Simulation summary

crystal, system, theory, remark, ⁶⁹Ga principal hyperfine coupling constant (smallest in magnitude) [MHz], gallium-69 hyperfine parameter along the principal axis of second-strongest coupling [MHz], ⁶⁹Ga principal hyperfine coupling constant (largest in magnitude) [MHz]
wurtzite gallium nitride, "In-Mn pair (In(Ga)–Mn(Ga)), charge +2, spin 1, about C1 symmetry, nucleus: Ga with 4 N at 1.92 to 2.04 Å, 3.19 Å from the atom with the most spin", HSE06 hybrid DFT, the isotropic part lacks core polarization, 25.6, 25.8, 30.8